First-principles data

With HSEsol, we obtain for In6N2AsPSb2 (Cm) a volume of 24.4 Å^3/atom.
Calculations on HfZrCoSi₂(010) surface (C2/m) (thickness t = 7.7 Å) with BEEF-vdW yield a vacuum work function of 4.45 eV.
With r2SCAN meta-GGA, we obtain for Zn substituting for Mg in Ba3MgO (Pm-3m) (1 in 8) a substitution energy E_sub of -0.01 eV.
With DFT (PBEsol), we obtain for ScAl₂B₃N₆ (P31m) a volume of 8.8 Å^3/atom.
Calculations on CaLa₂CSn (P2/m) with HSE06 hybrid DFT yield an electronic DOS in a window of about ±0.4 eV centered on the Fermi energy of 0.167 states/eV per atom.
Calculations on Ag₁₀AlCd (C2/m) with r2SCAN-L (remark: doubtful: it includes the strain energy of another functional's geometry) yield a mixing enthalpy with respect to C2/m Ag₅Al and C2/m Ag₅Cd of 1.354 meV atom⁻¹.
Calculations on the (110) surface of anatase TiO2 (I41/amd) (5.3 Å film) with r2SCAN meta-GGA yield an electron affinity (EA) of 4.30 eV. In experiments on TiO2 (anatase, I41/amd), the electron affinity is 4.1 eV (conduction band minimum relative to vacuum).
With DFT (PBEsol), we obtain for Ta₂Mn(001) surface (I4/mmm) (thickness t = 4.8 Å) a total magnetic moment per atom of 0.25 μ_B/atom.